Simulation summary

[LDA] CuBiS2 [R-3m], (11-20) surface, 10.4 Å film: ionisation energy = 5.0 eV
[HSE06] (010) SnGaZnSb3 surface [Imm2], thickness t = 8.9 Å: ionisation energy = 4.8 eV
[r²SCAN+SOC] (100) Ruddlesden-Popper TiSr2O4 surface, thickness t = 9.7 Å: ionisation energy = 4.1 eV
[N12] WSb2S [C2/m], (110) surface, 12.5 Å film: ionisation energy = 4.2 eV
[BLYP] (001) ScSe2 surface [C2/m], thickness t = 20.9 Å: ionisation energy = 4.8 eV
[PBEsol] SnHfSSe3, two-dimensional structure: ionisation energy = 6.0 eV
[LDA] W2MoS4Te2, neutral Te-on-S antisite (site 4 of 4) in a sheet, 27-atom cell (remark: doubtful): ionisation energy = 5.1 eV
[r²SCAN+rVV10] (100) VAgRb2Se4 surface [Fddd], thickness t = 7.4 Å: ionisation energy = 4.1 eV
[HISS+SOC] (11-20) Pb3Mg2S3Se2 surface [R3m], thickness t = 8.1 Å (remark: doubtful: the cells may differ in a second way, such as a distortion that only some of them made, so their differences needn't come from the stated change): ionisation energy = 5.8 eV
[HSEsol] (100) AlSiP3 surface [Pnma], thickness t = 8.8 Å (remark: doubtful: the cells may differ in a second way, such as a distortion that only some of them made, so their differences needn't come from the stated change): ionisation energy = 5.2 eV
[PBEsol] SnPt3S2Se6, sheet (remark: doubtful): ionisation energy = 5.6 eV
[HISS] PbGe2Br6 [C2/m], two-dimensional structure, 3L: ionisation energy = 7.4 eV
[r2SCAN] InAlSbAs [P3m1], (11-20) surface, 8.6 Å film: ionisation energy = 5.3 eV
[r2SCAN] (11-20) CuKTe surface [P-6m2], thickness t = 15.4 Å: ionisation energy = 3.7 eV
[HISS] In2AlN3 [P-3m1], (11-20) surface, 7.9 Å film: ionisation energy = 5.1 eV
[r2SCAN] KBH4 [P42/nmc], (001) surface, 16.3 Å film: ionisation energy = 7.0 eV
[r²SCAN+D3(BJ)-ATM] (110) Ga2SiS surface [I-42d], thickness t = 11.7 Å: ionisation energy = 5.3 eV
[r2SCAN] (11-20) ordered Mg0.25Cd0.25Zn0.5Te surface [R3m], thickness t = 6.6 Å: ionisation energy = 5.6 eV
[r2SCAN] (11-20) MnLaSbO6 surface [P312], thickness t = 10.2 Å: ionisation energy = 6.4 eV
[HSE06] AlB2N2P [I-4m2], (100) surface, 8.9 Å film: ionisation energy = 5.0 eV
[SG4] Hg3STe2 [Cmc21], (100) surface, 13.4 Å film: ionisation energy = 5.0 eV
[PBEsol] (11-20) ordered In0.5Ga1.5NAs surface [P3m1], thickness t = 5.4 Å: ionisation energy = 5.1 eV
[r²SCAN+rVV10] (100) MgLiCl2Br surface [P2_1/m], thickness t = 12.5 Å: ionisation energy = 7.5 eV
[optB88-vdW] LiSnBr3 [P21/m], (010) surface, 6.5 Å film: ionisation energy = 6.2 eV